Computed values

21R-carborundum / r2SCAN / structural energy difference relative to the P63mc form -0.72 meV/atom
ThZn₂ (P6/mmm), constrained to the ThNi₂ lattice / PBEsol / DOS within ~0.2 eV of E_F 0.955 states/eV per atom
Ga4PAsSb2 (Pm), -1.2% uniaxial strain along [100] / PBE+D3 / cell volume per atom 25.7 Å³ per atom
ordered Ge₀.₅Sn₀.₅Se₂, atomically thin sheet, in-plane ε_xx = ε_yy = +1.6% / PBE / conduction band minimum below the vacuum level 5.63 eV